[rVV10] ordered Ta0.5Nb0.5S2 [P-6m2], +1.6% (0001) biaxial strain: strain normal to the (0001) plane = -0.828 %